DFT results

InGaZnO4 in a low-density amorphous state at 4.75 g/cm³, Zn atom (bonded to 4 O at 1.92 to 2.00 Å), defect-free, melt-quenched sample 4
functional: LAK on r²SCAN geometries
remark: such values missed their lab check; a learned potential made the glass
⁶⁷Zn quadrupole coupling constant (C_Q): -18.7 MHz